Computed values

1. InGa₂P₂Sb (Imm2), (010) surface, 4.1 Å film: PBEsol EA 3.87 eV